PBE+U predicts that Fe2Os4La4O19 [No. 23] has an enthalpy of formation of -2.38 eV atom⁻¹.

PET-MAD-S 1.6 (machine-learned potential) gives W2ZnCdO8 [No. 3] (remark: without LO-TO splitting) a top zone-centre optical mode of 876 cm⁻¹.

PET-OMat-S (machine-learned potential) gives Sn2RbPCl6 [No. 123] (remark: without LO-TO splitting) a top zone-centre optical mode of 173 cm⁻¹.

vdW-DF2 gives SiGe [P3m1] a V/N of 24.0 Å3/atom.

DFT (LDA) gives ordered Ta0.5Nb0.5Co2 [No. 166] (biaxially strained by +1.5% in the (0001) plane) a DOS within ~0.4 eV of E_F of 1.501 states/eV per atom and a highest spin magnetic moment among all atomic sites of 0.000 μ_B.

DFT (r2SCAN) predicts that rock-salt SnSe (uniaxial strain ε = -0.75% along [001]) has a strain energy per atom of 0.661 meV atom⁻¹ and a tension-positive uniaxial stress of -1.050 GPa.

DFT (r2SCAN) gives HgNaP [No. 186] a lowest zone-center optical phonon frequency (negative if imaginary) of 21.01 cm⁻¹.

r2SCAN+rVV10 predicts that PbCu2SrSe4 [No. 40] (remark: doubtful: it includes the strain energy of another functional's geometry) has an enthalpy of formation of -0.75 eV atom⁻¹.

PBE+U gives Ba4Co6WO16 [I-4m2] an a of 9.880 Å and a c lattice constant of 9.922 Å.

DFT-PBEsol predicts that HgZn2SeTe2 [P3m1] (at 4 GPa) has a relative change in volume ΔV/V_0 of -6.720 %.

rev-vdW-DF2 predicts that MoReS4 [P-6m2] has a V/N of 17.6 Å3/atom.

DFT (r2SCAN) predicts that AlScYN3 [No. 156] has an orientationally averaged effective hole mass (harmonic average) of 0.441 mₑ.

As measured, unstrained MgSiN2 (Pna21) has a band gap of 5.6 eV (X-ray emission and absorption). DFT-PBEsol predicts that β-NaFeO2-type MgSiN2 (biaxially strained by -1% in the (010) plane) has a calculated bandgap energy of 4.13 eV.

AM05 predicts that HgKNaTe2 [No. 115] (remark: doubtful: it relaxed to a cell whose proportions differ from the given one's by over 8%) has a V/N of 35.9 Å3/atom.

DFT (LDA) gives AlGa6N7 [No. 12] (biaxially strained by +1% in the (100) plane) (remark: doubtful) an orientationally averaged effective hole mass (harmonic average) of 0.838 mₑ.

DFT-PBE predicts that ordered HgSe0.5Te0.5 [No. 160] (remark: without LO-TO splitting) has a top zone-centre optical mode of 150 cm⁻¹.